According to DD-PBE0, the fluorine-on-oxygen substitutional defect in InGaZnO4 (amorphous) (fourfold O site in the pristine host, with Ga at 1.92 Å and Zn at 1.94, 1.99 and 2.06 Å) (remark: a learned potential made the glass; not checked against measurements; one site in one model) has an energy change on filling the oxygen vacancy from ½F2 (charge 0 before and +1 after, Fermi level at the conduction band edge, negative if favourable) of -3.98 eV and an energy change on filling the oxygen vacancy from ½F2 (charge +2 before and +1 after, Fermi level at the conduction band edge, negative if favourable) of -5.27 eV.